First-principles data

DFT-PBEsol predicts that Pb3Zn4Te7 (lead zinc telluride) [Cm] has an orientationally averaged effective hole mass (harmonic average) of 0.560 m0.

DFT-PBEsol gives intermetallic V4Os3Co [P4/mmm] a density of 13.43 g/cm3, a mean nearest-neighbour distance of 2.545 Å, a lattice parameter a of 2.988 Å, a unit-cell parameter c of 11.54 Å and a mean radius of the first coordination shell around the osmium site of 2.709 Å.

rVV10 predicts that C12H4F4Cl2O2 [P-1] (external pressure of 1 GPa) has a volume of 11.5 Å^3/atom.

DFT-HSE06 gives Mg4 O16 Te3 W1 [C2] ((001) biaxial strain, ε∥ = -3%, ε⊥ = 0) a mean nearest-neighbour distance of 1.879 Å, a minimum first-shell distance around Te of 1.817 Å and a distance from tellurium to the furthest atom in its first coordination sphere of 1.992 Å.

DFT-r2SCAN gives intermetallic Au2Al [P63/mmc] a lattice parameter a of 4.514 Å, a unit-cell parameter c of 5.628 Å, a density of 14.07 g/cm3 and a mean nearest-neighbour distance of 2.676 Å.

DFT-PBEsol predicts that Au2AlGaSe4 (gold aluminum gallium selenide) [I-4] has a ΔEf of -0.36 eV atom⁻¹.

DFT (LDA) predicts that Pd7PbSb2 (palladium lead antimonide) [Fmmm] has a ΔEf of -0.35 eV atom⁻¹.

vdW-DF predicts that Sr2ScCuO6 (strontium scandium copper oxide) [Fm-3m] (remark: doubtful: it includes the strain energy of another functional's geometry) has a ΔEf of -2.31 eV atom⁻¹.

MGGAC predicts that SrCaO2 (strontium calcium oxide) [P-3m1] has an electron effective mass m* of 0.77 m0.

optB88-vdW gives IrCoNi4Al6 [I4mm] a volume of 12.3 Å^3/atom.

DFT (LDA) gives C1 S2 [Cmce] (external pressure of 0.5 GPa) (remark: doubtful: it relaxed to a cell whose proportions differ from the given one's by over 8%) a calculated energy gap of 2.17 eV.

DFT-r2SCAN predicts that CdO [Fm-3m] (remark: doubtful: the gap is so narrow that the bands may be crossed or inverted) has a calculated energy gap of 0.04 eV. As measured, it has a band gap of 0.84 eV (rocksalt, 300 K, indirect).

DFT-PBEsol gives MnPt7 [I4/mmm] (+2.25% uniaxial strain along [001], other dimensions held) a net spin moment of 0.00 μB per atom.

PET-OMat-S (machine-learned potential) predicts that FeCo4Pt [P6/mmm] (+1.5% shear strain between [0001] and [11-20]) has an E_strained − E_unstrained of 0.357 meV atom⁻¹ and a σ_shear of 0.647 GPa.

rSCAN gives intermetallic TaNbRh6 [P4/mmm] a DOS within ~0.2 eV of EF of 0.504 states/eV per atom.

AM05 predicts that Ba2Pd4AuBi3 [P-4m2] has a ΔEf of -0.57 eV atom⁻¹.

DFT-HSE06 predicts that CuInTe2 (copper indium telluride) [I-42d] (remark: doubtful: it includes the strain energy of another functional's geometry) has a ΔEf of -0.43 eV atom⁻¹. In experiments on CuInTe2 (I-42d), the formation enthalpy is -0.2775 eV/atom.

DFT-r2SCAN gives BaAu2P2 (barium gold phosphide) [I4/mmm] (keeping the BaCu2P2 lattice) a DOS within ~0.2 eV of EF of 0.423 states/eV per atom.

DFT-r2SCAN predicts that zinc-blende SiSn (remark: doubtful) has an electron effective mass m* of 0.14 m0.

PBEsol+SOC predicts that LiLa2FeO6 [R-3] (remark: not the ground state) has a calculated energy gap of 0.57 eV.

DFT-r2SCAN gives Be4MgTe5 [I-4m2] (on the lattice of Be4CdTe5) (remark: doubtful) an electron effective mass m* of 0.37 m0.

DFT (LDA) predicts that SbI3 [P-31m] has a calculated Eg^dir of 1.717 eV. Measurements on SbI3 (R-3) find a band gap of 2.3 eV.

DFT-HSE06 gives WAlO4 (tungsten aluminum oxide) [Cmmm] ((001) biaxial strain, ε∥ = +1.5%, ε⊥ = 0) a calculated energy gap of 0.00 eV.

PBE0 gives P [R-3m] (-1.2% [0001] uniaxial strain) a calculated Eg^dir of 4.715 eV. Experiment gives unstrained P (A17, Cmce) a band gap of 0.3 eV.

DFT (LDA) gives intermetallic NbNi7 [Fm-3m] a net spin moment of 0.00 μB per atom.

DFT-r2SCAN predicts that InAl3N3P [Cm] has a DOS within ~0.2 eV of EF of 0.053 states/eV per atom, a Hill-averaged shear modulus GH of 49.21 GPa, an E_VRH of 127.1 GPa, a ν (Hill average) of 0.291, an isotropic aggregate VP of 6.744 km/s and a transverse elastic wave velocity in the polycrystal of 3.659 km/s.

vdW-DF3-opt2 predicts that MoTiGaC [P-3m1] has a DOS within ~0.2 eV of EF of 0.309 states/eV per atom.

DFT-HSE06 gives intermetallic ZrSc5Ru8In2 [P2/m] a calculated energy gap of 0.00 eV.

DFT-r2SCAN gives stannite Cu2HgSnTe4 (-1.2% [001] uniaxial strain) a calculated energy gap of 0.00 eV.

DFT-PBEsol predicts that Cd2 Si1 Te4 [I-42m] (remark: without LO-TO splitting) has an ω_max(Γ) of 360 cm-1.

r²SCANh gives Hg4 Mg2 S1 Se5 [P1] a calculated energy gap of 0.96 eV.

DFT-r2SCAN predicts that Ca4TiN4 (calcium titanium nitride) [P-1] has an electron effective mass m* of 0.54 m0.